According to r2SCAN on r2SCAN+rVV10 geometries, a C atom (in CH3O; bonded to 3 H and O) of the adsorbed product of the step MeOH → OMe* + H* (MeOH dissociates at a bond to H) on wurtzite (B4) ZnO with a bare (10-10) surface (surface concentration Γ = 0.75 nm⁻²) (remark: the product may have lower forms) has a Bader effective charge of carbon in the ground state of 0.54 e, a QTAIM charge of C in the presence of the core hole, including the hole's charge of -0.58 e and an adsorbate's uptake of Bader electrons in response to core ionisation (overstates the charge transfer) of 0.19.
At the r2SCAN on r2SCAN+rVV10 geometries level, a C atom (in CH3O; bonded to 3 H and O) of reacted MeOH (split into CH3O (on C) and H (on C)) on bare diamond(100) with an (2×1) reconstruction of symmetric dimers (surface concentration Γ = 0.99 nm⁻²) (remark: other products may be lower) shows a Bader effective charge of carbon in the ground state of 0.47 e, a QTAIM charge of C in the presence of the core hole, including the hole's charge of -0.57 e and an adsorbate's uptake of Bader electrons in response to core ionisation (overstates the charge transfer) of 0.21.
According to r2SCAN on r2SCAN+rVV10 geometries, a C atom (in C6H14NSi; bonded to H, N and 2 C; one of 2 alike) of reacted SiH3(NiPr2) (split into C6H14NSi (on Pd) and 3 × H (on Pd)) on clean Pd(111) (surface concentration Γ = 0.95 nm⁻²) (remark: other products may be lower) has a Bader effective charge of carbon in the ground state of 0.38 e and a full span of initial-state C 1s XPS shifts within the set of like atoms (highest − lowest) of 0.08 eV.
At the r2SCAN on r2SCAN+rVV10 geometries level, a C atom (in C6H18HfN3; bonded to 3 H and N; one of 6 alike) of the adsorbed product of the step O-H* + Hf(NMe2)4 → O-Hf(NMe2)3* + HNMe2 on hydroxylated monoclinic ZrO2(001) surface (7.5 bridging OH/nm²) (surface concentration Γ = 0.93 nm⁻²) (remark: the product may have lower forms) shows a Bader effective charge of carbon in the ground state of 0.46 e, a QTAIM charge of C in the presence of the core hole, including the hole's charge of -0.74 e, an adsorbate's uptake of Bader electrons in response to core ionisation (overstates the charge transfer) of 0.16 and a full span of initial-state C 1s XPS shifts within the set of like atoms (highest − lowest) of 0.51 eV.
According to r2SCAN on r2SCAN+rVV10 geometries, a C atom (in C5H9N2, which has no bond to the surface; bonded to H, C and N; one of 2 alike) of reacted 1,3-dimethylimidazol-2-ylidene (turned into C5H9N2 (with H from the slab, with no bond to the surface)) on amorphous SiO2 with 2.1 OSiMe3 and 2.1 OH per nm² (coverage 0.69 per nm²) (remark: one small patch, and a learned potential made the glass; the surface is metastable, as it has a lower form; other products may be lower) has a Bader effective charge of carbon in the ground state of 0.36 e, a QTAIM charge of C in the presence of the core hole, including the hole's charge of -0.78 e and an adsorbate's uptake of Bader electrons in response to core ionisation (overstates the charge transfer) of 0.10.
According to r2SCAN on r2SCAN+rVV10 geometries, a C atom (in C5H12CuNO; bonded to 3 H and C) of the adsorbed product of the step Si-H* + Cu(dmap)2 → Si-Cu(dmap)* + Hdmap (dmap = 1-dimethylamino-2-propoxo) on Si(100)-(2×1), with one H on each dimer atom (coverage 0.85 per nm²) (remark: the product may have lower forms) has a Bader effective charge of carbon in the ground state of -0.03 e, a QTAIM charge of C in the presence of the core hole, including the hole's charge of -1.13 e and an adsorbate's uptake of Bader electrons in response to core ionisation (overstates the charge transfer) of 0.20.
At the r²SCAN level, a fluorine–scandium defect pair (F_i–Sc_Si) in 4H-silicon carbide (4H polytype, charge 0, on the C site with 4 Si at 1.89 Å and the Si site with 4 C at 1.88 to 1.89 Å, atom: C with 1 F at 1.43 Å and 3 Si at 1.87 Å, 1.4 Å from the defect) shows a ground-state partial charge on carbon from Bader analysis of -1.49 e and a Bader charge difference Δq of C (defective minus pristine crystal) of 1.24 e.
At the r2SCAN on r2SCAN+rVV10 geometries level, a C atom (in C5H5Co; bonded to H, 2 C and Co; one of 5 alike) of the adsorbed product of the step O-H* + CoCp2 → O-Co(C5H5)* + CpH on hydroxylated (-111) surface of monoclinic HfO2 with 2.3 terminal and 2.3 bridging OH groups per nm² (surface concentration Γ = 0.76 nm⁻²) (remark: the product may have lower forms; less sure, as electrons probably drifted into a level that the hole pulls down) shows a QTAIM charge of C in the presence of the core hole, including the hole's charge of -1.28 e and an adsorbate's uptake of Bader electrons in response to core ionisation (overstates the charge transfer) of 0.28.
At the r2SCAN on r2SCAN+rVV10 geometries level, a C atom (in a molecule with no bond to the surface; bonded to 3 H and N; one of 10 alike) of intact adsorbed Ta(NMe2)5 on hydroxylated α-Al2O3(0001) (15.3 bridging OH/nm²) (surface concentration Γ = 0.73 nm⁻²) shows a Bader effective charge of carbon in the ground state of 0.41 e, a QTAIM charge of C in the presence of the core hole, including the hole's charge of -0.74 e, an adsorbate's uptake of Bader electrons in response to core ionisation (overstates the charge transfer) of 0.05 and a full span of initial-state C 1s XPS shifts within the set of like atoms (highest − lowest) of 0.51 eV.
At the r2SCAN on r2SCAN+rVV10 geometries level, a C atom (in C3H7AlO; bonded to 3 H and C; 0.7 Å above the adsorbate-free surface's top heavy atom) of the adsorbed product of the step O-H* + O-AlMe(OiPr)* → (O)2Al(OiPr)* + CH4 (earlier: AlMe2(OiPr) monomer binds at O-H and loses Me as CH4) on non-crystalline Ta2O5 carrying 4.7 OH per nm² of surface (surface concentration Γ = 0.79 nm⁻²) (remark: one small patch, and a learned potential made the glass; the surface is metastable, as it has a lower form; the product may have lower forms) shows a Bader effective charge of carbon in the ground state of 0.01 e, a QTAIM charge of C in the presence of the core hole, including the hole's charge of -1.09 e and an adsorbate's uptake of Bader electrons in response to core ionisation (overstates the charge transfer) of 0.07.
At the r2SCAN on r2SCAN+rVV10 geometries level, a C atom (bonded to 2 H, C and Zn; C-C 1.52 Å, C-Zn 2.07 Å) of intact adsorbed ZnEt2 on β-Si3N4 (10-10) surface without adsorbates (surface concentration Γ = 0.76 nm⁻²) (remark: at best metastable, as a reacted form is lower) shows a Bader effective charge of carbon in the ground state of -0.26 e, a QTAIM charge of C in the presence of the core hole, including the hole's charge of -0.99 e and an adsorbate's uptake of Bader electrons in response to core ionisation (overstates the charge transfer) of 0.21.
According to r2SCAN on r2SCAN+rVV10 geometries, a C atom (bonded to N and 2 C; C-N 1.35 Å, C-C 1.40 to 1.41 Å) of intact adsorbed benzotriazole on (001)-oriented anatase TiO2 after surface hydroxylation (4.7 × 10¹⁴ terminal OH groups/cm²) (surface concentration Γ = 0.78 nm⁻²) (remark: the real surface's full reconstruction is left out) has a Bader effective charge of carbon in the ground state of 0.33 e, a QTAIM charge of C in the presence of the core hole, including the hole's charge of -0.77 e and an adsorbate's uptake of Bader electrons in response to core ionisation (overstates the charge transfer) of 0.11.
According to r2SCAN on r2SCAN+rVV10 geometries, a C atom (bonded to 3 H and Si; one of 2 alike) of intact adsorbed SiMe2(NMe2)2 on Cu2O(111) (clean surface) (surface concentration Γ = 0.81 nm⁻²) (remark: another termination may be more stable; the surface is metastable, as it has a lower form) has a Bader effective charge of carbon in the ground state of -0.88 e, a QTAIM charge of C in the presence of the core hole, including the hole's charge of -1.44 e, an adsorbate's uptake of Bader electrons in response to core ionisation (overstates the charge transfer) of 0.13 and a full span of initial-state C 1s XPS shifts within the set of like atoms (highest − lowest) of 0.30 eV.
According to r2SCAN on r2SCAN+rVV10 geometries, a C atom (bonded to 3 H and N; one of 4 alike) of intact adsorbed W(NtBu)2(NMe2)2 on bare MgO(100) (coverage 0.57 per nm²) has a Bader effective charge of carbon in the ground state of 0.35 e, a QTAIM charge of C in the presence of the core hole, including the hole's charge of -0.80 e, an adsorbate's uptake of Bader electrons in response to core ionisation (overstates the charge transfer) of 0.12 and a full span of initial-state C 1s XPS shifts within the set of like atoms (highest − lowest) of 0.21 eV.
At the r2SCAN on r2SCAN+rVV10 geometries level, a C atom (in C9H21O3Ti; bonded to 3 H and C; one of 6 alike) of the adsorbed product of the step O-H* + Ti(OiPr)4 → O-Ti(OiPr)3* + iPrOH on Ge(100)-(2×1) with one OH and one H coadsorbed on each dimer in a non-alternating arrangement along the row (surface concentration Γ = 0.78 nm⁻²) (remark: the product may have lower forms) shows a Bader effective charge of carbon in the ground state of -0.02 e, a QTAIM charge of C in the presence of the core hole, including the hole's charge of -1.10 e, an adsorbate's uptake of Bader electrons in response to core ionisation (overstates the charge transfer) of 0.10 and a full span of initial-state C 1s XPS shifts within the set of like atoms (highest − lowest) of 0.16 eV.
At the r2SCAN on r2SCAN+rVV10 geometries level, a C atom (in C5HF6O2; bonded to 3 F and C; C-F 1.32 to 1.35 Å, C-C 1.55 Å) of reacted hexafluoroacetylacetone (enol) (split into C5HF6O2 (on In) and H (on O)) on hydroxylated bixbyite In2O3(111) surface with 3.4 bridging OH groups per nm² (surface concentration Γ = 0.56 nm⁻²) (remark: other products may be lower; less sure, as electrons probably drifted into a level that the hole pulls down) shows a QTAIM charge of C in the presence of the core hole, including the hole's charge of 0.91 e and an adsorbate's uptake of Bader electrons in response to core ionisation (overstates the charge transfer) of 0.16.